Calculations on the reaction [C6H6N]* + MoCl5 → Cl* + [C6H6N]MoCl4* at a full inhibitor layer of aniline (bound by aniline → C6H6N* + ½ H2; 4.0 per nm²) on (0001)-oriented Ru with a (2×2) superstructure of hcp-bound O (one O per four surface Ru atoms) (1.76 nm² supercell) with r²SCAN+rVV10 (remark: an unconfirmed saddle) yield a reacting Mo–N bond distance at the saddle point of 2.56 angstrom, a reacting Mo–Cl bond distance at the saddle point of 2.69 angstrom, a reacting Cl–Ru bond distance at the saddle point of 3.28 angstrom and a reacting N–Ru bond distance at the saddle point of 2.17 angstrom.
Calculations on the reaction [C2H6N]* + Mo(CO)6 → [C2H6N]Mo(CO)5* + CO at a full inhibitor layer of bis(dimethylamino)dimethylsilane (bound by SiMe2(NMe2)2 → SiC4H12N* + C2H6N*; 1.1 per nm²) on bare TiN(100) slab (1.78 nm² supercell) with r²SCAN+rVV10 (remark: an unconfirmed saddle) yield a reacting Mo–N bond distance at the saddle point of 3.04 angstrom and a reacting Mo–C bond distance at the saddle point of 3.05 angstrom.
Calculations on the reaction [C5H4N]* + Mo(cht)(CO)3 → [C5H4N]Mo(cht)(CO)2* + CO (Mo(cht)(CO)3 = tricarbonyl(cycloheptatriene)molybdenum) at a full inhibitor layer of pyridine (bound by pyridine → C5H4N* + ½ H2; 4.7 per nm²) on clean (110) surface of tungsten (1.48 nm² supercell) with r²SCAN+rVV10 (remark: a spectator ligand has slipped on or left its metal; an unconfirmed saddle) yield a reacting Mo–N bond distance at the saddle point of 2.64 angstrom and a reacting Mo–C bond distance at the saddle point of 3.39 angstrom.
Calculations on the reaction [C2H6N]* + MoCl5 → Cl* + [C2H6N]MoCl4 at a full inhibitor layer of (dimethylamino)trimethylsilane (bound by SiMe3(NMe2) + F* → C2H6N* + SiC3H9F; 2.5 per nm²) on amorphous HfO2 with 6.7 F per nm² (1.19 nm² cell) with r²SCAN+rVV10 (remark: an unconfirmed saddle; one patch of a glass that a learned potential made; the slab has a lower form) yield a reacting Mo–N bond distance at the saddle point of 4.36 angstrom, a reacting Cl–Hf bond distance at the saddle point of 3.64 angstrom, a reacting Mo–Cl bond distance at the saddle point of 2.40 angstrom and a reacting N–Hf bond distance at the saddle point of 4.04 angstrom.